Computed values

Calculations on CsNi2Ge2 (space group I4/mmm, #139) with r2SCAN yield an E_form of -0.16 eV atom⁻¹. With r²SCAN+U, we obtain for interstitial H in Mg2Mo3O8 (space group P63mc) an interstitial hydrogen binding energy of 0.09 eV, a V(host + one H atom) − V(host) of 4.0 Å³ and a Δμ_tot of the cell upon incorporation of a single H atom of 1 Bohr magnetons. Calculations on Ti2GeSi3 (space group C2, #5) with r2SCAN yield an E_form of -0.47 eV atom⁻¹. With the Wannier-Mott model (on r²SCAN's masses and permittivity), we obtain for wurtzite ZnO (remark: by the Wannier-Mott model) a calculated electron–hole binding energy counted in the optical gap E_opt of 0.10 eV. Calculations on the (112) surface of Dy2Ru2Sn (space group Immm, #71) with r2SCAN (remark: on (112), with the saddle 0.03 eV below the gas) yield a r2SCAN N2(g) dissociative chemisorption barrier of 0.00 eV. Calculations on Na2Li2Zn3S5 (space group R3m, #160) with r2SCAN yield a volumetric mass density of 3.13 g/cm³, a decomposition energy (negative if stable) of 11 meV/atom and an E_coh of 3.24 eV atom⁻¹. Calculations on Ag16Al15ReSe24S8 (space group P1, #1) with r²SCANh yield a magnetic moment per atom of 0.00 Bohr magnetons per atom. Calculations on Cd15Ga16SnO16N16 (space group P1, #1) with HSE06 yield a decomposition energy (negative if stable) of 133 meV/atom. With r2SCAN, we obtain for CuGeSiP3 (space group Cm) a volumetric mass density of 3.85 g/cm³, a decomposition energy (negative if stable) of 7 meV/atom and an E_coh of 3.97 eV atom⁻¹. Calculations on Sc3BO6 (space group Pnma, #62) with HSE06 yield an E_form of -3.43 eV atom⁻¹. With r2SCAN, we obtain for Ba6Y6RhPd24Zn8 (space group Pm-3m, #221) (species: N2 O2) an energy release (−ΔE) on reactive uptake of N2 of 5.44 eV per molecule, a gravimetric N2 uptake in the first step of 0.7 %, an energy release (−ΔE) on reactive uptake of O2 of 11.31 eV per molecule and a gravimetric O2 uptake in the first step of 1.0 %. Calculations on Mg2BN2Cl (space group P-6m2, #187) with r²SCAN+rVV10 yield a magnetic moment per atom of 0.00 Bohr magnetons per atom. With r2SCAN, we obtain for LiCu3HfTe4 (space group P-43m, #215) a volumetric mass density of 6.29 g/cm³ and an E_coh of 3.74 eV atom⁻¹. Calculations on Ba2YAlO5 (space group P21/m) (site: Ba) with r²SCAN+U ΔSCF, scaled to measurement yield an estimated E_abs (Ce³⁺, lowest 4f→5d) of 3.33 eV. Calculations on Mg3CdBeTe5 (space group P21) with r²SCAN+rVV10 yield a magnetic moment per atom of 0.00 Bohr magnetons per atom. Calculations on CuZnTeI (space group R3m, #160) with HSE06 yield a calculated band gap of 2.46 eV.